First-principles data

Task: estimate the HSE result for an oxygen monovacancy complexed with substitutional strontium on the lanthanum site in A-type La2O3 (0 charge state, spin-1/2, at the O site with 6 La neighbors at an average distance of 2.73 Å, near-Cs symmetry).
Answer: net spin on all the La atoms 0.64 electrons, net spin on all the O atoms 0.25 electrons and net spin on all the Sr atoms 0.11 electrons